- PdNi intermetallic (P3m1, No. 156), (11-20) face, film 5.3 angstroms in thickness: r2SCAN calculated E_g 0.00 eV
- Ca3N2 (C2/m), (100) surface, 12.1 Å film: HSE12s calculated E_g 1.09 eV; vs expt.: bulk Ca3N2 (α, anti-bixbyite, Ia-3): band gap 1.55 eV
- Ta2Nb2Ru5Co intermetallic (Cm, No. 8): PBEsol calculated E_g 0.00 eV
- Mg2Y3Ag intermetallic (P4/mmm, No. 123): HSE06 calculated E_g 0.00 eV
- ordered Sc0.25In0.5Al0.25N (I-4, No. 82), (100) face, film 7.2 angstroms in thickness: r2SCAN calculated E_g 0.00 eV
- Y5NiSe4 (yttrium nickel selenide) (I4/m, No. 87), (100) face, film 8.9 angstroms in thickness: PBEsol calculated E_g 0.00 eV
- ZrRuGe (zirconium ruthenium germanide) (Pnma, No. 62): PBEsol calculated E_g 0.00 eV
- NiAs-type cobalt monosulfide: HISS calculated E_g 0.00 eV
- ordered GeSe0.25Te0.75 (P2/c, No. 13), (110) face, film 10.4 angstroms in thickness: BEEF-vdW (remark: doubtful: the cells may differ in a second way, such as a distortion that only some of them made, so their differences needn't come from the stated change) calculated E_g 0.90 eV
- Hf2Si (dihafnium silicide), slab cut parallel to the (100) plane, with a thickness of about 10 Å: vdW-DF-cx calculated E_g 0.00 eV
- Ru3Ir (P-6m2), (11-20) surface, 6.7 Å film: PBEsol calculated E_g 0.00 eV
- LuSn2 intermetallic, slab cut parallel to the (001) plane, ca. 8 Å thick, outermost lutetium exchanged for scandium: HSE06 calculated E_g 0.00 eV
- ordered TiS0.5Te1.5 (Pm, No. 6): HSE06+D3(BJ) calculated E_g 0.00 eV
- V5Cr3 intermetallic (P4/mmm, No. 123), (110) face, film 6.1 angstroms in thickness: r2SCAN calculated E_g 0.00 eV
- Sr4RhAg, (010) film, about 14 Å thick (on the ordered crystal's own axes), with Ca for the outermost Sr: HSE06 calculated E_g 0.00 eV
- Ta3Nb4Rh intermetallic, slab cut parallel to the (110) plane, ca. 9 Å thick, outermost niobium exchanged for vanadium: r2SCAN calculated E_g 0.00 eV